First-principles data

Compound; System; Theory; Remark; q for E_VBM ≤ E_F ≤ E_CBM in a-InGaZnO4 [e]
near-interfacial H_i defect in an a-HfO2/a-InGaZnO4 stack; d = 0.5 Å from interface 1 into a-HfO2, bonding: 1 O (q = +1), 1 In + 1 Zn (q = -1); r2SCAN; "one site in one model; shallow levels aren't counted"; 1
near-interfacial H_i defect in an a-Al2O3/a-InGaZnO4 stack; on the a-InGaZnO4 side, 1.7 Å from interface 1, bonds: 1 O at charge +1, 2 In at charge -1; HSE06; "one site in one model; shallow levels aren't counted"; 1
Cl-decorated O vacancy near the interface of amorphous SiO2 on amorphous InGaZnO4 (interface model 2); within non-crystalline InGaZnO4, 0.5 Å from interface no. 1; HSE06; "one site in one model; shallow levels aren't counted; includes a wider rearrangement of the stack"; 1